Task: estimate the rev-vdW-DF2 result for a bilayer of α-In2Se3-type Al2Se3 (fourfold side down) in AbBcA AcCbA stacking (anion positions in capital letters, lowest atomic plane first) (remark: not checked against measurements; rough, as the gap is nearly or fully closed; sensitive to the choice of valence shells).
Answer: energy relative to AbBcA BaAcB stacking 72.29 meV per unit cell and interlayer spacing between the facing atomic planes 3.877 Å